First-principles data

BaSi$_2$O$_2$N$_2$ (Cmc2$_1$) by r²SCAN → nearest neighbours (Si–O) 1.61 Å, nearest neighbours (Si–N) 1.74 Å, nearest neighbours (Ba–O) 2.76 Å
K$_2$Ba(NO$_2$)$_4$ (C2/m) by r²SCAN → nearest neighbours (N–O) 1.26 Å, nearest neighbours (K–O) 2.77 Å, nearest neighbours (Ba–N) 2.86 Å, nearest neighbours (Ba–O) 2.86 Å
ordered SrMg$_{0.5}$Zn$_{1.5}$Sn$_2$ (P$\bar{4}$m2) by r²SCAN → nearest neighbours (Zn–Sn) 2.62 Å, nearest neighbours (Mg–Sn) 2.84 Å, nearest neighbours (Sr–Zn) 3.54 Å
francium titanium chloride FrTiCl$_3$ (C2/m) by r²SCAN+U+rVV10 → nearest neighbours (Ti–Cl) 2.54 Å, nearest neighbours (Fr–Cl) 3.65 Å
RbScPuBr6 (P-31c) by r²SCAN+U → nearest neighbours (Sc–Br) 2.70 Å, nearest neighbours (Pu–Br) 2.97 Å, nearest neighbours (Rb–Br) 3.44 Å
MgPtAgZn intermetallic (F$\bar{4}$3m) by r²SCAN → nearest neighbours (Ag–Zn) 2.72 Å, nearest neighbours (Mg–Pt) 2.72 Å
La$_5$NiZn$_2$ intermetallic (Pbam) by r²SCAN → nearest neighbours (La–Ni) 2.52 Å, nearest neighbours (La–Zn) 3.07 Å
BaMg$_2$Zn$_9$ intermetallic (R$\bar{3}$m) by r²SCAN → nearest neighbours (Zn–Zn) 2.56 Å, nearest neighbours (Mg–Zn) 2.99 Å, nearest neighbours (Ba–Zn) 3.12 Å